Calculated properties

According to r2SCAN+rVV10, the removal of one surface atom as SiF4(g) on initially bare 4H-SiC(11-20), after adsorbing 22.4 F per nm² (1.07 nm² cell) (remark: not checked against measurements; a rebuilt layer, which a real surface needn't reach; an upper bound) has an E_removal (easiest site found, any ligands from the surface) of 2.51 eV. At the rev-vdW-DF2//r2SCAN+rVV10 level, the removal of one surface atom as Ge(g) on S-adsorbed Ge(100) (θ = 0.8 S/nm², clean starting surface: p(2×2), buckled dimers) (surface area of 1.28 nm² per cell) (remark: not checked against measurements; an upper bound) shows an E_removal (easiest site found, any ligands from the surface) of 3.55 eV.